DFT results

[DFT (PBEsol)] monoclinic strontium dialuminate (SrAl4O7) (space group #15), Al-site Na (Na(Al)) (site 1 of 2), 1 in 8: net spin moment of the cell = 2 μB, largest spin moment on one atom = 0.519 μB
[r2SCAN meta-GGA] monoclinic NbO10SbTa2 (space group #8), O-site N (N(O)) (site 2 of 8), 10% N (remark: doubtful: two programs disagree under PBEsol): largest spin moment on one atom = 0.580 μB